Simulation summary

According to LAK with a full core hole on r2SCAN geometries, an O atom (of a hydroxyl; neighbours Zn at 1.99 Å (which has 4 O), Zn at 2.00 Å (5 O), Zn at 2.07 Å (5 O); H at 1.008 Å; 1.01 Å from the defect) at interstitial H (charge +1; as a hydroxyl; nearest metals Zn at 2.4 Å, Zn at 2.5 Å, Zn at 2.5 Å, Zn at 2.6 Å and Zn at 2.8 Å) in amorphous GaZnO_x (Ga/Zn = 1/5) (1 eV broadening, energies calibrated against the measured ZnO peak) (remark: not checked against measurements; a learned potential made the glass; includes a lasting rearrangement of the glass) has an O K-edge σ_abs at peak 1 of 2 of 0.93 Mb and an O K-edge XAS peak cross-section (peak 2 of 2) of 1.36 Mb.

At the r2SCAN with a full core hole level, an O atom (neighbours Ga at 1.81 Å (which has 4 O), Zn at 2.01 Å (4 O), In at 2.08 Å (5 O)) in amorphous InGaZnO4 of low density (5.24 g/cm³) (defect-free, quenched sample 8, 1 eV broadening, energy scale calibrated to ZnO's measured peak) (remark: not checked against measurements; a learned potential made the glass) shows an O K-edge σ_abs at peak 1 of 5 of 1.03 Mb, an O K-edge XAS peak cross-section (peak 2 of 5) of 0.76 Mb, an O K-edge NEXAFS cross section at the 3rd of 5 maxima of 0.70 Mb, an O K-edge absorption cross section at the 4th of 5 peaks of 0.51 Mb and an O K-edge absorption cross section at the 5th of 5 peaks of 0.41 Mb.

At the LAK with a full core hole on r2SCAN geometries level, an O atom (of a hydroxyl; neighbours Ga at 1.88 Å (which has 4 O), Ga at 1.96 Å (5 O); H at 0.982 Å; 0.98 Å from the defect) at interstitial H (charge +1; as a hydroxyl; nearest metals Ga at 2.5 Å, Ga at 2.5 Å, Ga at 2.7 Å, Ga at 2.9 Å and Ga at 3.1 Å) in amorphous Ga2O3 (1 eV broadening, energy scale calibrated to ZnO's measured peak) (remark: not checked against measurements; a learned potential made the glass) shows an O K-edge σ_abs at peak 1 of 4 of 0.99 Mb, an O K-edge XAS peak cross-section (peak 2 of 4) of 1.24 Mb, an O K-edge NEXAFS cross section at the 3rd of 4 maxima of 0.53 Mb and an O K-edge absorption cross section at the 4th of 4 peaks of 0.56 Mb.

At the LAK with a full core hole on r2SCAN geometries level, an O atom (of a hydroxyl; neighbours Ga at 1.86 Å (which has 4 O), Zn at 2.00 Å (4 O); H at 0.975 Å; 0.97 Å from the defect) at interstitial H (charge +1; as a hydroxyl; nearest metals Ga at 2.4 Å, Zn at 2.4 Å, Ga at 2.9 Å, Zn at 3.0 Å and In at 3.3 Å) in non-crystalline In–Ga–Zn oxide with [In]:[Ga]:[Zn] = 2:1:2 (1 eV broadening, energies calibrated against the measured ZnO peak) (remark: not checked against measurements; a learned potential made the glass) shows an O K-edge σ_abs at peak 1 of 3 of 1.66 Mb, an O K-edge XAS peak cross-section (peak 2 of 3) of 0.58 Mb and an O K-edge NEXAFS cross section at the 3rd of 3 maxima of 0.48 Mb.

At the LAK with a full core hole on r2SCAN geometries level, an O atom (neighbours Zn at 1.85 Å (which has 3 O), Zn at 2.03 Å (4 O), Zn at 2.07 Å (4 O), In at 2.18 Å (5 O)) in non-crystalline In–Ga–Zn oxide with [In]:[Ga]:[Zn] = 1:3:6 (non-defective cell, melt-quench realization 8, spectrum broadened by 1 eV, photon energies calibrated using the experimental ZnO peak) (remark: not checked against measurements; a learned potential made the glass) shows an O K-edge σ_abs at peak 1 of 4 of 0.75 Mb, an O K-edge XAS peak cross-section (peak 2 of 4) of 0.88 Mb, an O K-edge NEXAFS cross section at the 3rd of 4 maxima of 0.78 Mb and an O K-edge absorption cross section at the 4th of 4 peaks of 0.41 Mb.

At the r2SCAN with half a core hole level, an O atom (neighbours Ga at 1.81 Å (which has 4 O), Zn at 1.95 Å (4 O), In at 2.04 Å (5 O)) in non-crystalline In–Ga–Zn oxide with [In]:[Ga]:[Zn] = 2:1:1 (non-defective cell, melt-quench realization 5, spectrum broadened by 1 eV, photon energies calibrated using the experimental ZnO peak) (remark: not checked against measurements; a learned potential made the glass) shows an O K-edge σ_abs at peak 1 of 4 of 0.75 Mb, an O K-edge XAS peak cross-section (peak 2 of 4) of 1.00 Mb, an O K-edge NEXAFS cross section at the 3rd of 4 maxima of 0.87 Mb and an O K-edge absorption cross section at the 4th of 4 peaks of 0.76 Mb.

At the LAK with a full core hole on r2SCAN geometries level, an O atom (of a hydroxyl; neighbours Ga at 1.88 Å (which has 4 O), Ga at 1.90 Å (4 O); H at 1.003 Å; 1.0 Å from the defect) at interstitial H (charge +1; as a hydroxyl; nearest metals Ga at 2.4 Å, Ga at 2.5 Å, Zn at 2.8 Å, Zn at 2.8 Å and Ga at 3.0 Å) in amorphous Ga-Zn oxide (Ga:Zn = 1:1) (1 eV broadening, energy scale calibrated to ZnO's measured peak) (remark: not checked against measurements; a learned potential made the glass) shows an O K-edge peak absorption cross section (single peak) of 1.44 Mb.

According to LAK with a full core hole on r2SCAN geometries, an O atom (neighbours Zn at 2.02 Å (which has 5 O), Ga at 2.07 Å (5 O), In at 2.15 Å (5 O), In at 2.25 Å (6 O)) in non-crystalline In–Ga–Zn oxide with [In]:[Ga]:[Zn] = 2:1:3 (non-defective cell, melt-quench realization 2, spectrum broadened by 1 eV, photon energies calibrated using the experimental ZnO peak) (remark: not checked against measurements; a learned potential made the glass) has an O K-edge σ_abs at peak 1 of 3 of 0.87 Mb, an O K-edge XAS peak cross-section (peak 2 of 3) of 0.83 Mb and an O K-edge NEXAFS cross section at the 3rd of 3 maxima of 0.61 Mb.

At the r2SCAN with half a core hole level, an O atom (neighbours Ga at 1.83 Å (which has 4 O), In at 2.07 Å (6 O), In at 2.19 Å (5 O)) in non-crystalline In–Ga–Zn oxide with [In]:[Ga]:[Zn] = 2:3:1 (non-defective cell, melt-quench realization 6, spectrum broadened by 1 eV, photon energies calibrated using the experimental ZnO peak) (remark: not checked against measurements; a learned potential made the glass) shows an O K-edge σ_abs at peak 1 of 4 of 1.13 Mb, an O K-edge XAS peak cross-section (peak 2 of 4) of 0.82 Mb, an O K-edge NEXAFS cross section at the 3rd of 4 maxima of 0.69 Mb and an O K-edge absorption cross section at the 4th of 4 peaks of 0.58 Mb.

At the r2SCAN with a full core hole level, an O atom (of a hydroxyl; neighbours In at 2.12 Å (which has 5 O), In at 2.19 Å (6 O); H at 0.988 Å; 0.99 Å from the defect) at interstitial H (charge +1; as a hydroxyl; nearest metals In at 2.5 Å, In at 2.6 Å, In at 2.7 Å, In at 2.8 Å and In at 3.0 Å) in In2O3 in the amorphous phase (1 eV broadening, energies calibrated against the measured ZnO peak) (remark: not checked against measurements; a learned potential made the glass) shows an O K-edge σ_abs at peak 1 of 3 of 0.70 Mb, an O K-edge XAS peak cross-section (peak 2 of 3) of 1.07 Mb and an O K-edge NEXAFS cross section at the 3rd of 3 maxima of 0.93 Mb.

According to LAK with a full core hole on r2SCAN geometries, an O atom (of a hydroxyl; neighbours In at 2.22 Å (which has 6 O), In at 2.26 Å (6 O), Zn at 2.29 Å (5 O); H at 0.973 Å; 0.97 Å from the defect) at interstitial H (charge +1; as a hydroxyl; nearest metals Zn at 2.3 Å, Zn at 2.5 Å, In at 2.7 Å, In at 2.7 Å and In at 2.7 Å) in amorphous InZnO_x (In/Zn = 1/2) (1 eV broadening, energies calibrated against the measured ZnO peak) (remark: not checked against measurements; a learned potential made the glass) has an O K-edge σ_abs at peak 1 of 2 of 1.42 Mb and an O K-edge XAS peak cross-section (peak 2 of 2) of 0.79 Mb.

According to r2SCAN with a full core hole, an O atom (of a hydroxyl; neighbours Zn at 2.07 Å (which has 4 O), In at 2.22 Å (6 O), In at 2.35 Å (6 O); H at 0.974 Å; 0.97 Å from the defect) at interstitial H (charge +1; as a hydroxyl; nearest metals Zn at 2.4 Å, In at 2.5 Å, Zn at 2.5 Å, In at 2.6 Å and Zn at 3.0 Å) in amorphous In-Zn oxide (In:Zn = 1:3) (1 eV broadening, energy scale calibrated to ZnO's measured peak) (remark: not checked against measurements; a learned potential made the glass) has an O K-edge σ_abs at peak 1 of 3 of 1.57 Mb, an O K-edge XAS peak cross-section (peak 2 of 3) of 0.98 Mb and an O K-edge NEXAFS cross section at the 3rd of 3 maxima of 0.41 Mb.